First-principles data

Formula & Case & Theory & Remark & Base-10 logarithm of the per-bond Eyring rate in s⁻¹ at 80 °C and an etchant concentration of 1 mol L⁻¹ \\
\hline
oxidation of the Al–N bond in the AlN cluster model Al(OH)2(H2O)-NH2 by Br2 in aqueous solution & stepwise oxidation mechanism, 3 additional explicit waters, etchant concentration 1 mol/L & PBE0-D3(BJ)/SMD//B3LYP-D4 & this method missed its lab check; the change with temperature is unreliable; the metal has fewer neighbors than in many solids, so may react far more easily than its film; the metal may hold too few waters; ωB97M-V's barriers on metals are below measured ones & -2.5 \\